Simulation summary

According to r2SCAN+D3(BJ)-ATM, monoclinic thionyl dichloride (SOCl2) in P21/m, #11 (remark: doubtful) has a mean electron effective mass of 2.64 m_e.

According to DFT (r2SCAN), monoclinic CaZrGeO5 in C2/c, #15 ((001) in-plane biaxial strain of -0.8%) has a lattice constant a of 6.787 Å, a lattice constant b of 9.075 Å, a lattice constant c of 7.470 Å, a density of 4.441 g/cm³, a mean distance to the nearest neighbour of 1.880 Å and a shortest distance from Ge to its first shell of neighbours of 1.751 Å.

At the AM05 level, hexagonal Sc3LiIn3Si2 in P-62m, #189 (in the unit cell of Sc3CuIn3Si2) shows a density of states within about 0.2 eV of the Fermi level of 0.469 states/eV per atom.

At the MACE-MPA-0 (machine-learned potential) level, tetragonal TiTaMg2 in P4/mmm, #123 shows a volume of 19.1 Å³/atom.